Simulation summary

formula	theory	remark	adatom adsorption energy at the lower step edge, referenced to the isolated atom (negative if bound) [eV]
Mn monomer at an A step (square microfacet) on Au(111)	GGA-PBEsol	the same calculation in r2SCAN+rVV10 missed its lab check on metal adatoms	-3.927
a single Ti adatom at an A step (with a square microfacet) of Os(0001)	r²SCAN+rVV10	this method missed its lab check on metal adatoms	-7.061
a single Pd adatom at a B step (with a triangular microfacet) of Ag(111)	RPBE	the same calculation in r2SCAN+rVV10 missed its lab check on metal adatoms	-2.654
isolated Mg(ads) at step B (triangular microfacet) of Ti(0001)	r²SCAN+rVV10	this method missed its lab check on metal adatoms	-2.300
Cr monomer at an A step (square microfacet) on Ir(111)	r²SCAN+rVV10	this method missed its lab check on metal adatoms	-4.715
a single Sn adatom at an A step (with a square microfacet) of Rh(111)	r²SCAN+rVV10	this method missed its lab check on metal adatoms; the slab's magnetism may be an artefact	-6.018
a single Mg adatom at an A step (with a square microfacet) of Al(111)	GGA-PBEsol	the same calculation in r2SCAN+rVV10 missed its lab check on metal adatoms	-1.843